Computed values

According to r2SCAN with half a core hole, an O atom (neighbours In at 2.05 Å (which has 4 O), Zn at 2.10 Å (5 O), In at 2.24 Å (6 O), In at 2.29 Å (6 O)) in amorphous indium gallium zinc oxide with an atomic ratio of In:Ga:Zn = 2:1:1 (defect-free quenched configuration #3, spectral broadening 1 eV, measured ZnO peak used as the energy calibration standard) (remark: not checked against measurements; a learned potential made the glass) has an O K-edge absorption cross section at the 1st of 3 peaks of 1.11 Mb, an O K-edge XANES peak height (absolute cross section, 2nd of 3 peaks) of 0.82 Mb and an O K-edge absorption cross section at the 3rd of 3 peaks of 0.85 Mb.
According to TASK on r2SCAN geometries, heavily Hf-doped ZnO (P6₃mc) at a doping level of 5.9×10²⁰ cm⁻³ (1.39% of Zn replaced) (periodic dopants in charge state q = 0, undoped lattice parameters from r2SCAN, w/o SOC) (remark: the same calculation in HSE06 missed its lab check) has a Fermi level position above the VBM of 3.139 eV, an energy upshift ΔE of the fundamental absorption edge of 1.214 eV, an electron optical mass of 0.462 mₑ and an intraband plasma frequency of 1.87 eV.
At the HSE06-D3//r2SCAN+rVV10 level, ZnEt2 adsorbed on diamond(100)-(2×1), with one H on each dimer atom (molecular adsorption, coverage 0.99 nm⁻²) (remark: not checked against measurements) shows an adsorption energy E_ads (negative = exothermic) of -0.55 eV.
At the r2SCAN+rVV10 level, a B atom (bonded to 3 H, and to N of the surface) of intact adsorbed BH3 on NH2/NH-terminated β-Si3N4(0001) with 6.0 NH2 nm⁻² and 6.0 NH nm⁻² (areal coverage of 0.67 per square nanometer) shows a length of the shortest boron–hydrogen bond of 1.21 Å, a longest B-H bond distance of 1.22 Å, a B–N bond length to the surface of 1.63 Å and a Δz above the uppermost heavy atom of the adsorbate-free surface of 1.5 Å.
According to r2SCAN+rVV10, the reaction OH(surface) + 1/2 Cl2(g) → Cl(surface) + 1/2 O2(g) + 1/2 H2(g) on HfO2(-111) in the monoclinic phase, hydroxylated, with 2.3 atop and 2.3 bridge-site OH per nm² and 4.6 OH per nm² exchanged for Cl (A = 1.31 nm² per surface cell) (remark: not checked against measurements) has a mean reaction energy between zero coverage and this coverage of 1.23 eV.
At the RPBE-D3//r2SCAN+rVV10 level, C2H4/Si(110):H, with each top-layer Si bonded to a single H (molecular adsorption, coverage 0.80 nm⁻²) (remark: not checked against measurements; at best metastable, as a reacted form is lower in r2SCAN+rVV10) shows an adsorption energy E_ads (negative = exothermic) of -0.17 eV.
At the LAK + Boltzmann transport with a constant mean free path level, MgZr2 (No. 166) (structure optimized with r2SCAN) (remark: the same calculation in r2SCAN missed its lab check; the mean Hall coefficient's sign depends on the scattering that is assumed; so anisotropic that a polycrystal's value can lie far from the mean) shows a normal Hall coefficient at 295 K (low field along a, negative for n-type conduction) of -3.86 ×10⁻¹⁰ m³/C, an initial slope dρ_H/dB of the ordinary Hall resistivity at 295 K for B ∥ c (negative if electron-like) of -4.42 ×10⁻¹⁰ m³/C and a directionally averaged low-field Hall coefficient R0 at T = 295 K of -4.05 ×10⁻¹⁰ m³/C.
At the PBEsol (partly with r2SCAN force constants) + T-matrix and Boltzmann transport level, the In vacancy in zinc-blende InAs (No. 216) (q = -3, defect density 1×10²⁰ cm⁻³, RTA at 300 K, without phonon-carrier scattering) (remark: the same calculation in r2SCAN missed its lab check on dopants that give free carriers; the defect's scattering is probably a little low; from a small supercell, whose images affect the defect strongly; the host's gap nearly or wholly closes in this functional; a lower structure may have been missed; this charge state may not be the stable one) shows a frequency below which phonons carry 50% of the heat of 0.66 THz and a phonon mean-free-path threshold below which 50% of heat conduction occurs of 360 nm.
At the r2SCAN+rVV10 level, wz-GaN:Sc (33.3 at.% of cations) with Sc in unbroken [0001] columns (Ga32Sc16N48 supercell, cell shape and volume relaxed to zero stress) shows a cell volume normalized per cation site of 24.47 Å^3, an axial ratio of 1.574 and an average internal parameter u of 0.3862.
At the ωB97M-V//PBE0-D3(BJ) level, the gas-phase reaction LaCp3(NCMe) → LaCp3 + MeCN (NCMe: acetonitrile) (remark: not checked against measurements) shows a bond dissociation energy at 298 K (as an enthalpy) of 67.3 kJ mol⁻¹, a ΔG (298 K, 1 bar) of 28 kJ mol⁻¹, a ΔG (500 K, 1 bar) of -1 kJ mol⁻¹ and a ΔG (700 K, 1 bar) of -30 kJ mol⁻¹.
At the r2SCAN level, InP (No. 216) ([111] tensile test at a constant confining pressure of 8 GPa, other stresses relaxed, stress and strain measured from the hydrostatically compressed state) shows a relative change in volume ΔV/V0 under 1% tensile strain of 0.4 %, a relative change in volume ΔV/V0 under 2.5% tensile strain of 1.0 %, a relative change in volume ΔV/V0 under 5% tensile strain of 2.0 %, a relative change in volume ΔV/V0 under 7.5% tensile strain of 3.1 %, a relative change in volume ΔV/V0 under 10% tensile strain of 4.2 % and a relative change in volume ΔV/V0 under 12.5% tensile strain of 5.5 %.
When Mo (bcc, Im-3m) is measured, the mean surface energy is 2.2 J/m². According to PBEsol, the (855) surface of Mo (Im-3m) (unreconstructed, vicinal to (211)) (remark: not checked against measurements) has an E_surf of 3.37 J m⁻².
At the harmonic transition-state theory on RPBE//rev-vdW-DF2 level, the reaction CHCCHCCCH* → CHCCCHCC* + H* on Ru(10-11) shows a log₁₀ of the forward rate constant kf (s⁻¹) at 200 °C of 5.6, a log₁₀ of the forward rate constant kf (s⁻¹) at 300 °C of 7.0, a log₁₀ of the forward rate constant kf (s⁻¹) at 400 °C of 7.9 and a log10 of the backward rate constant in site⁻¹ s⁻¹ at 300 °C and unit coverages of 5.1.
According to r2SCAN+rVV10, Rh_5 on low-temperature (α) cristobalite SiO2(101), 4.9 Cl·nm⁻² (without surface reaction) (remark: this method missed its lab check; may include a change of the surface itself; rests on an intact structure that is metastable against reacting with the surface; the flat form isn't level) has an energy of the heaped or upright form less the flat-lying form of -1.86 eV.
According to ωB97M-V//r2SCAN+rVV10, the reaction Mg(C5H5)2(g) + NH2* → NH(MgC5H5)* + C5H6(g) (exchange with a surface group; the two bonds swap partners) at a surface Al atom on H/AlN(0001), with the reaction site excluded from the H coverage (3/4 ML H, with an H-terminated Al neighbour, 1.00 nm² supercell) (remark: not checked against measurements; the surface rearranged as it relaxed) has an adsorption energy of the reactant before it reacts (negative values mean binding) of -1.31 eV, an energy of reaction between isolated reactants and isolated products of -0.08 eV, a reaction energy ΔE, separated reactants → adsorbed products (before desorption) of -0.76 eV and an energy needed to release the adsorbed product into the gas phase of 0.68 eV.
At the PBE0-D3(BJ)//ωB97X-D3(BJ) level, H⁻ production by DEA to gas-phase SiHBr2 with SiBr2 as the neutral fragment (remark: not checked against measurements) shows a thermochemical reaction threshold ΔE(0 K) of 1.49 eV.
According to a mean-field microkinetic model on optB88-vdW//rev-vdW-DF2 (worse than guessing on published processes), a thermal ALD recipe for Rh on Rh(111) that doses dicarbonyl(cyclopentadienyl)rhodium(I), NH3 and H2 in that order (doses: 10 Pa for 2 s then 100 Pa for 10 s then 100 Pa for 10 s, with 5 s purges) (remark: this model missed its lab check; the model has no sink for the precursor's carbon, so any that stays limits growth; no sign that the precursor is stable) has a highest temperature of the ALD window, scanned from 50 to 400 °C of 400 °C.
According to ωB97M-V//ωB97X-D3(BJ), the gas-phase dissociative electron attachment e⁻ + InMe(SiMe3) → In(SiMe3) + CH3⁻ (remark: not checked against measurements) has a thermochemical reaction threshold ΔE(0 K) of 1.42 eV.
According to scalar-relativistic LDA, an isolated neutral Se–Ag atom pair (lowest state found, referenced to the free atoms) (remark: not checked against measurements) has a pair interaction energy at an interatomic distance of 1.3 Å of 40.67 eV, a pair interaction energy at an interatomic distance of 1.4 Å of 24.68 eV, a pair interaction energy at an interatomic distance of 1.5 Å of 14.44 eV, a pair interaction energy at an interatomic distance of 1.6 Å of 7.829 eV, a pair interaction energy at an interatomic distance of 1.8 Å of 0.817 eV and a pair interaction energy at an interatomic distance of 2 Å of -1.942 eV.
At the r2SCAN level, ScNiP (No. 62) (r2SCAN-relaxed structure, b < a < c) (remark: its Fermi surface is small, so slight doping could change this greatly) shows an average Fermi velocity of 3.10 ×10⁵ m/s.
At the ωB97M-V/SMD//B3LYP-D4 with no outer waters level, the aqueous species Hf(C2H5NO2)(OH)2(H2O)3²⁺ (distorted pentagonal bipyramidal, singlet, ligand bound by 2 carboxyl O, protonated at amine N; ligand, in any protonation state: glycinate) shows a minimum Wiberg bond order between Hf and a carboxyl O of the ligand of 0.30, a maximum bond order (Wiberg) between Hf and a coordinated carboxyl O of 0.32, a lowest Hf–OH Wiberg bond index of 0.86, a maximum hafnium–hydroxide bond order (Wiberg) of 1.05, a min. Hf–O(aqua) Wiberg bond order (WBO) of 0.32 and a maximum Hf–OH₂ Wiberg bond index of 0.39.
At the r2SCAN level, an In atom (bonded to 4 O and 1 H; to 4 O without the defect; 2.03 Å from the defect) at interstitial H (charge -1; as H on metal; nearest metals Zn at 1.7 Å, In at 2.0 Å, In at 2.6 Å, Zn at 3.0 Å and Ga at 3.1 Å) in amorphous In-Ga-Zn oxide (In:Ga:Zn = 5:1:6) (remark: not checked against measurements; a learned potential made the glass; usually not the lowest form at this charge; without the cell's charged background, about 0.2 eV higher per unit of positive charge; with the core hole its sign may differ) shows an initial-state ΔBE(In 1s) vs. the In mean in the defect-free film of 0.15 eV and an initial-state contribution to the In 1s binding energy shift, referenced to the same atom with no defect present of 0.06 eV.
At the r2SCAN + T-matrix and Boltzmann transport level, substitutional Li on the Si site (LiSi) in 3C-SiC (charge state 0, 3 unpaired spins, defect concentration 1e20 cm⁻³) (remark: this method missed its lab check; leaves out scattering by the defect's spin or reorientation; the change in the bonds probably reaches beyond the atoms calculated) shows an average phonon-defect scattering rate at 2 THz due to the mass difference only of 0.036 ns⁻¹, an average phonon-defect scattering rate at 3 THz due to the mass difference only of 0.18 ns⁻¹, an average phonon-defect scattering rate at 4 THz due to the mass difference only of 0.58 ns⁻¹, an average phonon-defect scattering rate at 6 THz due to the mass difference only of 2.9 ns⁻¹, an average phonon-defect scattering rate at 8 THz due to the mass difference only of 10 ns⁻¹ and an average phonon-defect scattering rate at 12 THz due to the mass difference only of 72 ns⁻¹.
According to RPBE//rev-vdW-DF2, the surface reaction SiF3N(CH3)2_ads → N(CH3)2_ads + SiF3_ads at the Ni/Si-terminated (111) surface of NiSi (remark: not checked against measurements) has a reaction energy with each species adsorbed separately of -1.04 eV.